Simulation summary

formula & case & functional & remark & energy of dissociation at 0 K [eV] \\
\hline
gas-phase fragmentation [WF(OH)]⁺ → [WF]⁺ + OH & - & ωB97M-V//ωB97X-D3(BJ) & not checked against measurements & 5.70 \\
gas-phase dissociation ZnEt(SH)⁻ → Zn(SH)⁻ + C2H5 & - & ωB97M-V//ωB97X-D3(BJ) & not checked against measurements & 1.18 \\
gas-phase dissociation GeH(OMe)3⁻ → Ge(OMe)3 + H⁻ & - & ωB97M-V//ωB97X-D3(BJ) & not checked against measurements; the ion is at best metastable & 2.44 \\
unimolecular decomposition of the free GeH2(NH2)2 cation to H + GeH(NH2)2⁺ & - & ωB97M-V//ωB97X-D3(BJ) & not checked against measurements & 0.96 \\
gas-phase dissociation HfF4(NHMe2)⁺ (in loosely held pieces) → HfF3(NHMe2)⁺ + F & - & ωB97M-V//ωB97X-D3(BJ) & not checked against measurements & 3.50 \\
unimolecular decomposition of the free AsFBr2 cation to Br + AsFBr⁺ & - & ωB97M-V//ωB97X-D3(BJ) & not checked against measurements & 0.96 \\
the gas-phase dissociation GeBrI2⁻ → GeI2 + Br⁻ & - & ωB97M-V//ωB97X-D3(BJ) & not checked against measurements & 2.17 \\
gas-phase dissociation AlH3(NCMe)⁻ → AlH2(NCMe)⁻ + H & NCMe: acetonitrile & ωB97M-V//ωB97X-D3(BJ) & not checked against measurements & 3.19 \\
gas-phase dissociation MoCp2Cl2⁻ (in loosely held pieces) → MoCpCl2⁻ + Cp & - & ωB97M-V//ωB97X-D3(BJ) & not checked against measurements & 2.48 \\
gas-phase dissociation Zn(OH)(hfac)⁻ → Zn(OH) + hfac⁻ & hfac: hexafluoroacetylacetonato & ωB97M-V//ωB97X-D3(BJ) & not checked against measurements & 2.29 \\
the gas-phase dissociation InBr2I⁺ → InBr2 + I⁺ & - & ωB97M-V//ωB97X-D3(BJ) & not checked against measurements & 3.16 \\
gas-phase dissociation SnMe(OMe)3⁺ → SnMe(OMe)2⁺ + OCH3 & - & ωB97M-V//ωB97X-D3(BJ) & not checked against measurements & 1.30 \\
the gas-phase dissociation AgCl(CO)⁺ → Ag(CO)⁺ + Cl & - & ωB97M-V//ωB97X-D3(BJ) & not checked against measurements & 0.81 \\
unimolecular decomposition of the free ReO3Cl cation to O + ReO2Cl⁺ & - & ωB97M-V//ωB97X-D3(BJ) & not checked against measurements & 3.65 \\
gas-phase reaction ReO2F⁻ → ReO2⁻ + F & - & ωB97M-V//ωB97X-D3(BJ) & not checked against measurements & 5.70 \\
gas-phase dissociation WOCl4(OMe2)⁺ → WOCl3(OMe2) + Cl⁺ & - & ωB97M-V//ωB97X-D3(BJ) & not checked against measurements & 5.63 \\
the gas-phase dissociation ReO3(OMe)⁺ → ReO2(OMe) + O⁺ & - & ωB97M-V//ωB97X-D3(BJ) & not checked against measurements & 8.21 \\
NbO + Cl⁺ dissociation channel of isolated NbOCl⁺ & - & ωB97M-V//ωB97X-D3(BJ) & not checked against measurements & 9.66 \\
formation of the NH2⁻ fragment ion from gas-phase SnF(NH2)3⁻ by neutral loss of SnF(NH2)2 & - & ωB97M-V//ωB97X-D3(BJ) & not checked against measurements & 2.96 \\
the gas-phase dissociation MoO2(NH2)2⁻ → MoO(NH2)2⁻ + O & - & ωB97M-V//ωB97X-D3(BJ) & not checked against measurements & 6.72 \\
gas-phase dissociation YCl3(NCMe)⁺ → YCl3 + MeCN⁺ & NCMe: acetonitrile & ωB97M-V//ωB97X-D3(BJ) & not checked against measurements & 3.59 \\
gas-phase dissociation SiMe2Cl2⁻ → SiMe2Cl⁻ + Cl & - & ωB97M-V//ωB97X-D3(BJ) & not checked against measurements; the ion is at best metastable & 3.24 \\
gas-phase reaction Sb(SH)2⁻ → Sb(SH)⁻ + SH & - & ωB97M-V//ωB97X-D3(BJ) & not checked against measurements & 2.84 \\
Al(OH) + H⁺ dissociation channel of isolated AlH(OH)⁺ & - & ωB97M-V//ωB97X-D3(BJ) & not checked against measurements & 7.81 \\
gas-phase dissociation AuMe(PF3)⁻ → AuMe⁻ + PF3 & - & ωB97M-V//ωB97X-D3(BJ) & not checked against measurements & 1.32 \\
reaction CH2SiH3⁺(g, rearranged) → SiH3CH(g) + H⁺(g) & parent molecule: silylmethyl radical & ωB97M-V//ωB97X-D3(BJ) & not checked against measurements & 10.97 \\
the gas-phase dissociation BMe(NMe2)2⁺ → B(NMe2)2⁺ + CH3 & - & ωB97M-V//ωB97X-D3(BJ) & not checked against measurements & 1.65 \\
the gas-phase dissociation GaMe(nBu)⁺ → Ga(nBu)⁺ + CH3 & - & ωB97M-V//ωB97X-D3(BJ) & not checked against measurements & 3.10 \\
reaction Ti(NH2)4⁺(g) → Ti(NH2)3(g) + NH2⁺(g) & - & ωB97M-V//ωB97X-D3(BJ) & not checked against measurements & 6.51 \\
gas-phase dissociation IrCp(C2Me2)(CO)⁺ → IrCp(CO)⁺ + MeC≡CMe & C2Me2: 2-butyne & ωB97M-V//ωB97X-D3(BJ) & not checked against measurements & 2.56 \\
gas-phase dissociation Zn(nPr)⁺ → Zn⁺ + nPr & - & ωB97M-V//ωB97X-D3(BJ) & not checked against measurements & 3.04 \\
gas-phase dissociation Te(OH)(OEt)⁺ → Te(OEt) + OH⁺ & - & ωB97M-V//ωB97X-D3(BJ) & not checked against measurements & 7.78 \\